With the study of adsorption in HSE06 (starting from r2SCAN's structures), we obtain for the (0001) surface of GaAlO3 (R-3) an adsorption energy E<sub>ads</sub> of F at the HSE06 level of 1.38 eV.